Simulation summary

Formula & Symmetry & Method & Result \\
\hline
trigonal barium nickel niobate & P-3m1, no. 164 & r2SCAN+U & mean vibrational wavenumber of the Ba sublattice 109 1/cm; mean vibrational wavenumber of the Ni sublattice 202 1/cm; mean vibrational wavenumber of the Nb sublattice 256 1/cm; mean vibrational wavenumber of the O sublattice 394 1/cm \\
monoclinic Sr2MnTaO6 & P21/c, no. 14 & r2SCAN+U & mean vibrational wavenumber of the Sr sublattice 128 1/cm; mean vibrational wavenumber of the Mn sublattice 288 1/cm; mean vibrational wavenumber of the Ta sublattice 184 1/cm; mean vibrational wavenumber of the O sublattice 404 1/cm \\
orthorhombic YIrGe2 & Immm, no. 71 & r2SCAN meta-GGA & mean vibrational wavenumber of the Y sublattice 134 1/cm; mean vibrational wavenumber of the Ir sublattice 127 1/cm; mean vibrational wavenumber of the Ge sublattice 180 1/cm \\
NiMn2Ti3(PO4)6 & R3 & r2SCAN+U & mean vibrational wavenumber of the Ni sublattice 226 1/cm; mean vibrational wavenumber of the Mn sublattice 158 1/cm; mean vibrational wavenumber of the Ti sublattice 337 1/cm; mean vibrational wavenumber of the P sublattice 643 1/cm; mean vibrational wavenumber of the O sublattice 507 1/cm \\
orthorhombic SrCaZnAs2 & Cmc21, no. 36 & r2SCAN+rVV10 & mean vibrational wavenumber of the Sr sublattice 109 1/cm; mean vibrational wavenumber of the Ca sublattice 193 1/cm; mean vibrational wavenumber of the Zn sublattice 132 1/cm; mean vibrational wavenumber of the As sublattice 148 1/cm \\
Ba2CaWO6 & C2/m & r2SCAN meta-GGA & mean vibrational wavenumber of the Ba sublattice 92 1/cm; mean vibrational wavenumber of the Ca sublattice 265 1/cm; mean vibrational wavenumber of the W sublattice 190 1/cm; mean vibrational wavenumber of the O sublattice 386 1/cm \\
rhombohedral Bi2ZnCoO6 & R3, no. 146 & r2SCAN+U & average phonon wavenumber 303 1/cm; T_D derived from the average phonon frequency 581 K; largest gap in the vibrational density of states (VDOS) 25 1/cm; zero-point energy correction 56.3 meV/atom; constant-volume specific heat (Cv, 298 K) 0.319 J/(g K) \\
hexagonal Ca5Cr3O12Cl & P63, no. 173 & r2SCAN+U & mean vibrational wavenumber of the Ca sublattice 202 1/cm; mean vibrational wavenumber of the Cr sublattice 379 1/cm; mean vibrational wavenumber of the Cl sublattice 161 1/cm; mean vibrational wavenumber of the O sublattice 415 1/cm \\
brushite (CaHPO4·2H2O) & - & r2SCAN+rVV10 & mean vibrational wavenumber of the Ca sublattice 220 1/cm; mean vibrational wavenumber of the H sublattice 1675 1/cm; mean vibrational wavenumber of the P sublattice 637 1/cm; mean vibrational wavenumber of the O sublattice 459 1/cm \\
ε-indium monoselenide & - & r2SCAN+rVV10 & mean vibrational wavenumber of the In sublattice 119 1/cm; mean vibrational wavenumber of the Se sublattice 144 1/cm \\
triclinic Sr2PtAlO6 & P-1, no. 2 & r2SCAN meta-GGA & mean vibrational wavenumber of the Sr sublattice 135 1/cm; mean vibrational wavenumber of the Pt sublattice 211 1/cm; mean vibrational wavenumber of the Al sublattice 356 1/cm; mean vibrational wavenumber of the O sublattice 407 1/cm \\
monoclinic SrZrSi2O7 & P21/c, no. 14 & r2SCAN meta-GGA & mean vibrational wavenumber of the Sr sublattice 123 1/cm; mean vibrational wavenumber of the Zr sublattice 230 1/cm; mean vibrational wavenumber of the Si sublattice 595 1/cm; mean vibrational wavenumber of the O sublattice 486 1/cm \\